Simulation summary

Calculations on a (110)-oriented surface of barium hafnium oxide (Ba2Hf3O8) (space group C2/m) (5.7 Å film) with TM (remark: doubtful: the result may have an error that comes from the set-up or the analysis) yield an electron affinity χ of 2.3 eV.
Calculations on Hf2TiSiC4(11-20) (space group P3m1) (5.1 Å film) with HSE06 yield an electron affinity χ of 2.4 eV.